First-principles data

Within DFT (r2SCAN), cubic Cu1 Ge1 Pd1 Ru1 [F$\bar{4}$3m, cubic] is found to have a CIELAB lightness of 74, a CIE a* of 4, a b* (CIELAB color) of -5 and a chroma C* of 6.
Within DFT (r2SCAN), tetragonal Ga2 Ir1 La1 Pt1 [P4/nmm, tetragonal] is found to have a CIELAB lightness of 78, a CIE a* of 2, a b* (CIELAB color) of 3 and a chroma C* of 3.
Sr2Mg3AlSn4 [P-4m2] was studied in DFT (r2SCAN), where its CIELAB lightness equals 77, its CIE a* equals 2, its b* (CIELAB color) equals -8 and its chroma C* equals 8.
Within DFT (r2SCAN), monoclinic Au1 Ca3 Ni1 [C2/m, monoclinic] is found to have a CIELAB lightness of 80, a CIE a* of 0.00, a b* (CIELAB color) of 5 and a chroma C* of 5.
Within DFT (r2SCAN), orthorhombic Rh4 Sc4 Y3 [Immm, orthorhombic] is found to have a CIELAB lightness of 74, a CIE a* of 1, a b* (CIELAB color) of 3 and a chroma C* of 4.
MgPd15Cu4 [P4/mmm] was studied in DFT (r2SCAN), where its CIELAB lightness equals 85, its CIE a* equals 1, its b* (CIELAB color) equals 3 and its chroma C* equals 3.
tetragonal Mg2 Pd2 Sn1 [P4/mbm, tetragonal] was studied in DFT (r2SCAN), where its CIELAB lightness equals 88, its CIE a* equals 0.00, its b* (CIELAB color) equals 5 and its chroma C* equals 5.
orthorhombic N1 V3 Zn1 [Cmcm, orthorhombic] was studied in DFT (r2SCAN), where its CIELAB lightness equals 79, its CIE a* equals 1, its b* (CIELAB color) equals 0.00 and its chroma C* equals 1.